Simulation summary

Nb2BN (Cmcm), elements: B and N by r2SCAN → lowest B–N antisite pair formation energy 2.89 eV